Simulation summary

Crystal & Symmetry & System & Method & Remark & Result \\
\hline
Si2GeSn & P3m1 & +2% biaxial strain in the (0001) plane & PW91 & - & cell volume per atom 26 Å³ per atom \\
NiC3P4 & I-42m & at 4 GPa & DFT (PBE) & - & unit-cell edge length a 4.501 Å; unit-cell edge length c 8.873 Å; D$_{calc}$ 4.038 g cm⁻³; mean nearest-neighbour (NN) spacing 1.909 Å \\
tetragonal Sc$_{3}$AlN$_{4}$ & P4/mmm, no. 123 & [110] axis strained by +2.4%, remaining dimensions unchanged & DFT (PBEsol) & - & mean nearest-neighbour (NN) spacing 2.117 Å; minimum distance from Sc to its nearest neighbors 2.106 Å; distance from Sc to its farthest first-shell neighbor 2.287 Å \\
HfZr3O8 & Pmm2 & +1.6% biaxial strain in the (100) plane, other dimensions held & PET-MAD-S 1.6+D3(BJ) (machine-learned potential) & - & lowest Γ-point phonon frequency excluding acoustic modes (imaginary reported as negative) -50.96 cm⁻¹ \\
Cd4ZnTe5 & R3m & - & mBJ & - & orientationally averaged effective hole mass (harmonic average) 0.316 mₑ \\
tetragonal MgAuBi & P4/nmm, no. 129 & - & PBE+D4 & - & heat of formation -0.2 eV per atom \\
monoclinic HfSnS$_{4}$ & P2$_{1}$/m, no. 11 & - & WC & doubtful: it includes the strain energy of another functional's geometry & heat of formation -1.0 eV per atom \\
hexagonal NaAuTe & P6$_{3}$/mmc, no. 194 & ε_[0001] = +0.5%, uniaxial & vdW-DF & - & E$_{strained}$ − E$_{unstrained}$ 0.082 meV atom⁻¹; uniaxial stress σ (positive in tension) 0.186 GPa \\